Simulation summary

Within CCSD(T)//PBE0-D3(BJ), the gas-phase reaction Al(CH3CH(CH2)CH3)2Cp → Al(CH3CH(CH2)CH3)Cp + CH3CH(CH2)CH3 (remark: not checked against measurements) is found to have a molar reaction enthalpy at 298 K of 308.6 kJ mol⁻¹.
Within PBE0-D3(BJ)//ωB97X-D3(BJ), the GeH$_4$···SiH$_2$ reactant complex on the gas-phase insertion pathway to GeH$_3$SiH$_3$ (spin-zero state) (remark: not checked against measurements) is found to have a ΔH(298 K) relative to separated reactants of -58.5 kJ mol⁻¹.
Within r2SCAN (VASP), Bi on P's site at the intrinsic stacking fault on (111) in InP (space group F$\bar{4}$3m) (charge state 0, relative to its bulk site) (remark: not checked against measurements) is found to have a relative defect energy ΔE at a hexagonal (h) site 0.4 Å from the fault mid-plane towards the anion-polar face of -0.007 eV, a segregation energy in a hexagonally stacked layer 3.0 Å from the fault centre towards the cation face of -0.008 eV, a segregation energy E$_{seg}$ (negative if favorable) in locally cubic stacking, 3.9 Å from the fault center on the anion-face side of 0.000 eV and a segregation energy E$_{seg}$ (negative if favorable) in locally cubic stacking, 10.7 Å from the fault center on the anion-face side of 0.000 eV.
N_O in a-InGaZnO$_4$ (cooling rate 3 K/ps) (averaged over sites) was studied in HSE06 (relaxed in HSE06) (remark: a learned potential made the glass; not checked against measurements, and a related check on crystals missed), where its U_eff equals -0.03 eV.
An O atom (bonded to 3 In and 1 Ga; 3.77 Å from the defect) at interstitial H (charge +1; as a hydroxyl; nearest metals Zn at 2.5 Å, Zn at 2.6 Å, Ga at 2.7 Å, In at 2.7 Å and In at 2.9 Å) in amorphous multicomponent oxide with In, Ga and Zn cations in a mole ratio of 2:2:1 was studied in r²SCAN (remark: such values missed their lab check; a learned potential made the glass), where its nuclear quadrupole coupling constant C_Q of ¹⁷O equals -1.75 MHz and its asymmetry parameter of the nuclear quadrupole interaction equals 0.72.
Within RPBE//rev-vdW-DF2, Co(CH3N(CH3)CH2CHN(CH3)CH3) adsorbed on Al/Co-terminated CoAl(110) (remark: the same calculation in rev-vdW-DF2 missed its lab check) is found to have a formation energy (reference phases: Co(s), CH$_4$(g), NH$_3$(g), H$_2$(g)) of 7.99 eV.
Within ωB97M-V//ωB97X-D3(BJ), the gas-phase dissociation SnH3(NHtBu)⁺ → SnH3⁺ + NHtBu (remark: not checked against measurements) is found to have a dissociation energy at 0 K of 2.68 eV.
Sulfur at the oxygen position in monoclinic HfO$_2$ (space group P2$_1$/c) (on O bonded to 3 Hf at 2.08 Å on average, magnetization 1 μB per cell at charge +1 and 0 μB per cell at charge 0) was studied in r2SCAN + one-dimensional multiphonon theory with HSE06 coupling (remark: it has rearranged away from the named sites; one charge is never the lowest (negative U); other routes probably dominate; such values missed their lab check badly, and real capture can be far faster), where its electron capture cross-section σ$_n$ at 300 K via direct multiphonon emission, defect charge q = +1 before capture equals 1.1e-23 cm².
Within HSE06-D3//r2SCAN+rVV10, tBuOH adsorbed on α-quartz SiO2(0001) with 9.7 geminal silanols per nm² (intact molecule, surface coverage 0.70 nm^-2) (remark: the same calculation in r2SCAN+rVV10 missed its lab check) is found to have an adsorption energy E$_{ads}$ (negative = exothermic) of -0.75 eV.
The reaction Hf-O + HCl → Hf-Cl + H-O of one molecule with one Hf-O bond in amorphous HfSiO4 (at one 2.16 Å bond picked as typical, with the attacked Hf bonded to 7 O, and the leaving O to 1 Si and 2 Hf at angles of 91° and 137° to the bond) was studied in rev-vdW-DF2 on r2SCAN+rVV10 geometries (remark: not checked against measurements; a learned potential made the glass; the search is unsure in glasses with a metal), where its energy of the unreacted molecule adjacent to the bond vs. the isolated molecule and guest-free glass equals 0.16 eV.
Within ωB97X-D3(BJ), gaseous GeH(NMe2)⁻ (doublet, anion of: (dimethylamido)hydridogermanium) is found to have a net Hirshfeld charge on the Ge atom of -0.40 e, a Hirshfeld charge on the terminal H atom bonded to the central Ge of -0.17 e, a Hirshfeld charge of the dimethylamido group of -0.43 e, a Hirshfeld spin density on Ge of 0.82, a Hirshfeld N$_α$ − N$_β$ for the terminal H on the central Ge of 0.03 and a Hirshfeld ρ$_{spin}$(NMe₂) of 0.15.
Within HSE06 on r2SCAN geometries, an O atom (bonded to 2 In and 2 Ga at 1.90 to 2.33 Å) in amorphous In-Ga-Zn oxide (In:Ga:Zn = 4:1:1) (defect-free, quenched sample 4) (remark: such values missed their lab check; a learned potential made the glass) is found to have a nuclear quadrupole coupling constant C_Q of ¹⁷O of -2.41 MHz.
A Ga atom (bonded to 5 O; to 6 O without the defect; 2.34 Å from the defect) at an O vacancy holding one H (charge -1; as H on metal; the missing O was bonded to 2 In and 2 Ga; nearest metals In at 2.0 Å, In at 2.3 Å, Ga at 2.3 Å, Ga at 2.3 Å and In at 2.9 Å) in amorphous multicomponent oxide with In, Ga and Zn cations in a mole ratio of 3:2:1 was studied in HSE06 on r2SCAN geometries (remark: such values missed their lab check; a learned potential made the glass; it may ionize in a larger cell; metals trap two of the electrons, and in HSE06 such forms are almost never as stable as charge +1), where its quadrupole interaction constant C_Q of the ⁷¹Ga nucleus equals -8.9 MHz.
The step along [010] on the (100) surface of Ir (space group Fm$\bar{3}$m) (one atomic layer in height, derived from (401) without reconstruction, steps separated by terraces of width 7.7 Å) was studied in PBEsol, where its decrease in step formation energy per step period upon structural relaxation equals 157 meV, its total coordination deficit per step period relative to the terraces (r$_{cut}$ = 3.25 Å) equals 2, its repeat distance along the step equals 3.84 Å and its ledge height equals 1.92 Å.
Within r²SCAN, antipolar o-Hf$_{0.5}$Zr$_{0.5}$O$_2$ (Pbca) with 9.38% Pb cation substitution compensated by 4.69% vacancies on the O sublattice (fully relaxed, single Zr$_{15}$Hf$_{14}$Pb$_3$O$_{61}$ SQS) (remark: not checked against measurements) is found to have a relative energy (polar Pca2_1 phase = 0) of -6.7 meV per formula unit.
The oxygen-hydrogen pair (O$_{\mathrm{C}}$–H$_{\mathrm{i}}$) in 4H-SiC (4H polytype, charge +1, C1 symmetry, local vibrational mode: the highest of 4, mainly a stretch of Si-H) was studied in HSE06 at r2SCAN's lattice (remark: the structure may be metastable in r2SCAN; rough, as the stretch pulls hard on its neighbours), where its harmonic frequency equals 2275 cm-1.
the CCHCHC(O)CHC/Rh(111) adsorption system was studied in rev-vdW-DF2, where its q$_{Bader}$(ads) equals -0.94 e, its ΔΦ (after minus before adsorption) at one adsorbate per 1.01 nm² equals -0.48 eV and its maximum harmonic vibrational wavenumber of the adsorbate equals 3068 cm-1.
The reaction Mo(CO)6 → Mo(CO)5* + CO at a full inhibitor layer of ethanol (bound by EtOH + OH* → C2H5O* + H2O; 5.4 per nm²), less one molecule per cell, on amorphous Al2O3 with 7.2 OH per nm² (1.11 nm² cell) was studied in rev-vdW-DF2//r2SCAN+rVV10 (remark: not checked against measurements; one patch of a glass that a learned potential made; the slab has a lower form), where its ΔE$_{rxn}$ (separated reactants → adsorbed products) equals 2.12 eV.
the gas-phase dissociation ZnEt(OiPr) → Zn(OiPr) + C2H5 was studied in B2GP-PLYP-D3(BJ)//ωB97X-D3(BJ) (remark: not checked against measurements), where its ΔE$_{diss}$(0 K) equals 2.89 eV.
Within ωB97M-V/SMD//B3LYP-D4, the second transition state in the aqueous oxidation of the Ge-Si bond of GeH3-SiH3 (a cluster model of SiGe) by HO2⁻ (3 further explicit waters, etchant at 1 mol/L, multistep oxidation; at this point: Ge-O forms, Ge-Si breaks, O-O breaks and H transfer) is found to have a Wiberg bond order between the central Ge and the leaving Si of 0.61, an IAO-derived charge of the germanium center of 0.05 e, an IAO charge q(Si) of the leaving atom of 0.75 e and a Wiberg bond order of the Ge–O bond being formed of 0.14.
Within r²SCAN, the Σ11 (332)[1-10] symmetric tilt grain boundary in diamond-cubic Si (remark: may depend on the cell's size) is found to have a nearest-neighbor Si-Si distance of 2.29 Å.
The reaction Hf* + 4 F* + 3 HBr(g) → Hf vacancy + HfFBr3(g) + 3 HF(g) at a top Hf atom (originally bonded to 6 F) on HfF$_4$ (amorphous) (lateral cell area of 1.39 nm²) was studied in ωB97M-V//r2SCAN+rVV10 (remark: r2SCAN+rVV10 missed its lab check on which materials etch; one site of one small amorphous model), where its ΔE$_{rxn}$ per atom removed (overall reaction) equals 3.62 eV.
Ca3Ni4Ga4 (space group I-43m) (r2SCAN structure) was studied in PBEsol + Boltzmann transport with a constant mean free path (remark: the same calculation in r2SCAN missed its lab check), where its 1/(e·abs(mean R$_H$)) at 295 K equals 1.63 ×10²² cm⁻³ and its Hall mobility at 295 K divided by the mean free path in nm equals 1.69 cm²/(V s).
A Zn atom (bonded to 4 O at 1.88 to 2.08 Å) in amorphous multicomponent oxide with In, Ga and Zn cations in a mole ratio of 1:1:4 (no defects, quench #4) was studied in LAK on r2SCAN geometries (remark: such values missed their lab check; a learned potential made the glass), where its zinc-67 quadrupolar coupling C_Q equals 33.4 MHz.
an O vacancy near the interface of amorphous Al2O3 on amorphous InGaZnO4 (1.4 Å into the amorphous Al2O3 from interface 2, total charge +1, reaction: H in the O vacancy → the vacancy + H on a nearby anion) was studied in HSE06 + transition-state theory with a kT/h prefactor (remark: one path at one site in one model; may include a change elsewhere in the stack; more than one step, with one saddle converged; the products have a lower arrangement; not checked against measurements), where its decadic logarithm of the ZPVE-corrected rate constant of the reverse reaction in s⁻¹ at 125 °C equals 2.5 and its decadic logarithm of the ZPVE-corrected rate constant of the reverse reaction in s⁻¹ at 400 °C equals 7.0.
A C atom (bonded to 3 H and N; C-N 1.46 Å; one of 4 alike) of intact adsorbed ZrCp(NMe2)3 on Ru(0001) with one hcp-bound O atom per four top-layer Ru atoms (2×2 periodicity) (at a coverage of 0.99/nm²) was studied in r2SCAN+rVV10, where its distance from C to its nearest bonded H neighbour equals 1.09 Å, its length of the longest carbon–hydrogen bond equals 1.10 Å and its height above the topmost non-hydrogen atom of the adsorbate-free surface equals 2.6 Å.
the reaction C2H2* → 2 CH* on Si-terminated hexagonal MoSi2(10-11) was studied in RPBE//rev-vdW-DF2 (remark: not checked against measurements), where its reaction energy for separately adsorbed reactants and products equals 0.26 eV.
near-interface oxygen vacancy in a-HfO$_2$/a-InGaZn$_4$O$_7$ (distance to interface 1 = 5.5 Å, in a-InGaZn$_4$O$_7$, nearest neighbors 1 × In, 3 × Zn) was studied in HISS (remark: one site in one model; one charge is only metastable; the glass itself may hold the carrier; a nearby site is lower; a lower state of another sort isn't counted; not converged with the cell's size; a lower structure may be missing; the same calculation in HSE06 missed its lab check), where its (+2/+1) charge transition level above the VBM of amorphous InGaZn$_4$O$_7$ equals 3.44 eV.
A free-standing 1.82 nm thick (110) film of NiAl (space group Pm-3m) (9 atomic layers, with 8.6 F atoms/nm² adsorbed in an ordered layer on the top face, 300 K, current along [1-10]) was studied in PBEsol on rescaled r2SCAN geometries (remark: not checked against measurements), where its ballistic-limit G/W equals 20.0 G₀/nm, its ballistic conductance per unit area equals 0.849 ×10¹⁵ S/m², its ratio of ballistic conductance per cross-sectional area to that of the bulk equals 0.823, its conductivity ratio σ/σ$_{bulk}$ assuming equal, constant relaxation times equals 0.665 and its ballistic conductance relative to the clean film along the same crystal direction equals 0.938.
the exchange reaction NiCl$_2$(g) + Al(CH$_3$)$_3$(g) → Ni(CH$_3$)Cl(g) + Al(CH$_3$)$_2$Cl(g) was studied in ωB97X-D3(BJ), where its ΔS$_{rxn}$ at 298 K and 1 bar equals 27.7 J/(mol K) and its zero-point energy correction to the reaction enthalpy equals 0.0 kJ mol⁻¹.
An In atom (neighbours O at 2.10, 2.14, 2.16, 2.20, 2.38 and 2.47 Å; nearest metal In at 3.17 Å; 4.55 Å from the defect) at an O vacancy (charge +1; the missing O was bonded to 1 In and 2 Ga; nearest metals Ga at 1.7 Å, In at 2.1 Å, Ga at 2.4 Å, Ga at 2.7 Å and Ga at 3.5 Å) in amorphous In-Ga mixed oxide with a molar In-to-Ga ratio of 3:1 was studied in r²SCAN (remark: a learned potential made the glass; this form is never the stable one in HSE06), where its spin-up minus spin-down s-electron count in the atomic PAW sphere equals 0.003 electrons, its p component of the local spin magnetization in the PAW sphere equals 0.001 electrons and its d-orbital spin population in the atom's PAW sphere equals 0.001 electrons.
Within RPBE at r2SCAN's lattice, a vacancy of O next to interstitial H in monoclinic ZrO2 (space group P21/c) (charge 0, at a 3-fold site of O, C1 symmetry, local vibrational mode: the highest of 2) (remark: the H fills the vacancy) is found to have a harmonic frequency of 1386 cm-1.